Computed values

Ge-substituted Hf0.5Zr0.5O2 (monoclinic, P21/c) with a Ge cation fraction of 6.25%, epitaxially strained to the (111) plane of the polar phase at 0% biaxial strain, in its own lowest-energy orientation, single Hf15Zr15Ge2O64 SQS / r2SCAN+rVV10 (remark: the monoclinic phase is strongly distorted) / effective coordination number (ECN) of Ge 5.5 / average length of bonds to Ge 1.920 Å / effective coordination number (ECN) of Hf 6.2 / average length of bonds to Hf 2.117 Å / effective coordination number (ECN) of Zr 6.1 / average length of bonds to Zr 2.119 Å
tetragonal (P42/nmc) ZrO2 with Ge on 6.25% of the cation sites, clamped to the polar phase's (001) plane at +3% biaxial strain, in its own lowest orientation, one quasi-random Zr30Ge2O64 cell / r2SCAN+rVV10 (remark: the tetragonal cell is distorted, and is tetragonal only on average) / effective coordination number (ECN) of Ge 4.9 / average length of bonds to Ge 1.873 Å / effective coordination number (ECN) of Zr 6.2 / average length of bonds to Zr 2.131 Å / effective coordination number (ECN) of O 3.0 / average length of bonds to O 2.108 Å